DFT results

In the lab, AuV3 (Pm-3n) shows a band gap of 0 eV (A15, a metal, no gap). At the SCAN level, A15 AuV₃ shows a calculated band gap of 0.00 eV. At the PBEsol level, Ni₂PdMoGe₂ in P4mm shows a calculated band gap of 0.00 eV. At the r²SCAN level, BeCd3Se4 in P-43m shows a calculated band gap of 1.62 eV. According to HSE06, Hf₂BiNaO₆ in Imm2 has a calculated band gap of 4.31 eV. According to HSE06, Al₃Rh₂IrRu₃Ti₃ in Imm2 has a calculated band gap of 0.54 eV. At the LDA+SOC level, Al₃In₂AuSc₃ in P6̄2m shows a calculated band gap of 0.00 eV. At the SG4 level, Zn₄Rh₂ScLa₅ in I4mm shows a calculated band gap of 0.00 eV. At the r²SCAN level, BaSrZn2SiSn in P3m1 shows a calculated band gap of 0.00 eV. At the HSE06+D3(BJ) level, VHfSe₂Te₂ in P2/m (same cell size and shape as HfZrSe₂Te₂) shows a calculated band gap of 0.00 eV. At the HSE06 level, GaNiRhZr in F4̄3m shows a calculated band gap of 0.00 eV. At the HSE06 level, MnPb in P213 shows a calculated band gap of 0.00 eV. At the HSE06 level, ordered Cd₀.₅Mg₀.₅S₀.₅Se₀.₅ in Pm shows a calculated band gap of 2.58 eV. According to PBEsol, Cd₄ScZr₃ in I4mm (same cell size and shape as Zr₃ScAu₄) has a calculated band gap of 0.00 eV. According to SG4, ordered In₀.₅Ga₀.₂₅Al₀.₂₅P₀.₇₅Sb₀.₂₅ in Cm has a calculated band gap of 0.21 eV. According to HSE06, Ta3Nb3Cd3Ag in Amm2 has a calculated band gap of 0.00 eV. According to BLYP, TlSbTe₂ in R3m has a calculated band gap of 0.74 eV. At the PBEsol level, GaAl5P6 in P-4m2 shows a calculated band gap of 1.44 eV. According to r2SCANh, AlNaRbCsH₆ in F4̄3m has a calculated band gap of 3.40 eV. At the r²SCAN level, NiMn₃N in P4̄m2 shows a calculated band gap of 0.00 eV. According to sX-LDA, Sn₂CdPbSe₄ in Pmmm (sheared by +1.12% between the [100] and [010] axes) has a calculated band gap of 0.00 eV. According to r²SCAN, GaAl3AsP2Sb in Amm2 has a calculated band gap of 0.64 eV. Experimentally, unstrained FeCo (phase not stated) has a band gap of 0 eV (metallic, no gap). According to HSE06, B2 FeCo in Pm3̄m (-2% isotropic strain within the (111) plane) has a calculated band gap of 0.00 eV. At the HSE06 level, Hf2TiVN in P4/mmm shows a calculated band gap of 0.00 eV. At the TASK level, AlIn₅As₂Sb₄ in P3m1 (same cell size and shape as Ga₅AlAs₂Sb₄) shows a calculated band gap of 0.69 eV.